- gas-phase dissociative ionization e⁻ + Rh(C5Me5) → Rh + C5Me5⁺ + 2 e⁻: B2GP-PLYP-D3(BJ)//ωB97X-D3(BJ) (remark: not checked against measurements; a ground state's spin is unsure; an atom's spin-orbit lowering may be too small) thermochemical onset at 0 K 9.82 eV
- gas-phase ion-pair formation e⁻ + SeH(NHMe) → SeH⁻ + NHMe⁺ (rearranged) + e⁻: PBE0-D3(BJ)//ωB97X-D3(BJ) (remark: not checked against measurements) thermochemical onset at 0 K 6.15 eV
- the gas-phase dissociative ionization e⁻ + SnCl2(AsH3) → SnCl2 + AsH3⁺ + 2 e⁻: r²SCAN-D4//ωB97X-D3(BJ) (remark: not checked against measurements) thermochemical onset at 0 K 10.07 eV
- gas-phase DI channel e⁻ + IrOBr3 → 2e⁻ + IrBr3⁺ + O: PBE0-D3(BJ)//ωB97X-D3(BJ) (remark: not checked against measurements; a ground state's spin is unsure) thermochemical onset at 0 K 12.91 eV
- gas-phase dissociative electron attachment e⁻ + Zn(SMe) → Zn + SMe⁻: r²SCAN-D4//ωB97X-D3(BJ) (remark: not checked against measurements) thermochemical onset at 0 K -0.59 eV
- the gas-phase dissociative electron attachment e⁻ + ZrF2(OH)2 → ZrF2(OH)⁻ + OH: ωB97M-V//ωB97X-D3(BJ) (remark: not checked against measurements) thermochemical onset at 0 K 4.76 eV
- ionizing electron collision that splits a free InF molecule to give F + In⁺ + 2e: ωB97M-V//ωB97X-D3(BJ) (remark: not checked against measurements) thermochemical onset at 0 K 11.11 eV
- gas-phase dissociative ionization e⁻ + RuMeCl → RuMe + Cl⁺ + 2 e⁻: r²SCAN-D4//ωB97X-D3(BJ) (remark: not checked against measurements; a ground state's spin is unsure) thermochemical onset at 0 K 16.85 eV
- dissociative electron attachment to gas-phase ZrOI yielding ZrI⁻ + O: PBE0-D3(BJ)//ωB97X-D3(BJ) (remark: not checked against measurements) thermochemical onset at 0 K 6.58 eV
- gas-phase dissociative electron attachment e⁻ + SnMe(OMe)3 → Sn(OMe)3 + CH3⁻: B2GP-PLYP-D3(BJ)//ωB97X-D3(BJ) (remark: not checked against measurements) thermochemical onset at 0 K 2.86 eV
- the gas-phase dissociative electron attachment e⁻ + HfCpCl3 → HfCpCl2⁻ + Cl: r²SCAN-D4//ωB97X-D3(BJ) (remark: not checked against measurements; a ground state's spin is unsure) thermochemical onset at 0 K 4.37 eV
- the gas-phase dissociative ionization e⁻ + SnCl2(NEt2) → SnCl(NEt2)⁺ + Cl + 2 e⁻: B2GP-PLYP-D3(BJ)//ωB97X-D3(BJ) (remark: not checked against measurements) thermochemical onset at 0 K 9.81 eV